Simulation summary

one HCl molecule on suspended monolayer 1H-MoS<sub>2</sub> with a single-ring hole, three Mo and three S columns in top view removed, chemisorbed in dissociated form; r2SCAN+rVV10 (remark: one such state, which may not be the lowest); displacement of the most displaced sheet atom 0.41 Å; total m<sub>spin</sub> 2 μ_B
isolated NO molecule on unsupported graphene with a V<sub>6</sub> pore (one hexagon removed) lined by 6 N atoms in place of C, at the equilibrium physisorption geometry; r2SCAN+rVV10; displacement of the most displaced sheet atom 0.04 Å